We ran vdW-DF3-opt1 on Ga2O4Zn spinel (+1.6% uniaxial deformation along [001], cell otherwise fixed) (remark: doubtful) and found that its hole effective mass (harmonic mean over directions) is 1.649 m_0.